Calculated properties

Compound, Case, Method, Remark, "Solute segregation energy, referenced to a substitutional site in bulk NiSi (negative values favour segregation) [eV]"
Mo substituting for Si at the (011) twin boundary in MnP-type NiSi, "substituting for Si 1.5 Å from the boundary plane, one solute atom per 0.66 nm²", r²SCAN, not checked against measurements, 0.04
B-for-Si substitution at the bilayer-graphene/Pnma NiSi(010) coincidence interface, "substituting on the most open Si site, one solute atom per 1.13 nm², matched at 4:21 surface cells, rotated by 12.6°, graphene strained by 2.4% and 1%", r2SCAN+rVV10, "not checked against measurements; an idealized interface, with no sites tried inside the graphene", -0.53